Calculations on Cu3AsSe4 in I-42m (+1.6% uniaxial strain along [001]) with GGA-PBEsol yield a minimum optical phonon frequency ω_min at the Γ point (imaginary modes negative) of 63.24 1/cm.
Calculations on monoclinic BeZnCd₂S₂Se₂ in Pm, #6 with r²SCAN+D3(BJ)+SOC yield a hole effective mass mh* harmonically averaged over directions of 0.413 m_0 and a mixing enthalpy with respect to Pmc21 BeCdSSe and Pmc21 ZnCdSSe of 8.300 meV per atom.
Calculations on trigonal TaNb₂W₃C₃ in P3m1, #156 with HSE (remark: doubtful: it includes the strain energy of another functional's geometry) yield an enthalpy of formation of -0.38 eV/atom.
With HSE, we obtain for tetragonal LaMoNAs in P4/nmm, #129 (same cell size and shape as LaRuNAs) a calculated E_gap of 0.00 eV.
Calculations on BaSr2Zn3O6 in C2 (at 6 GPa) with DD-r²SCANH yield a calculated E_gap of 5.27 eV.
With r²SCAN, we obtain for monoclinic SrZn₂F₆ in C2/m, #12 (biaxially strained by +2.4% in the (001) plane, cell otherwise fixed) a minimum optical phonon frequency ω_min at the Γ point (imaginary modes negative) of 77.05 1/cm, a mean high-frequency relative permittivity of 2.121 and a direction-averaged n(0) of 1.456.
With PET-MAD-S 1.6+D3(BJ) (machine-learned potential), we obtain for In7AlP8 in F-43m an enthalpy of formation of -0.39 eV/atom.
Calculations on Cs3RbCu2P2 in Pm (-2.4% biaxial strain in the (100) plane) with r²SCAN (remark: doubtful) yield a mean high-frequency relative permittivity of 6.150 and a direction-averaged n(0) of 2.480.